Simulation summary

WAlN2 in P3m1, no. 156 | DFT (PBEsol) | elastic Debye temperature 509.1 K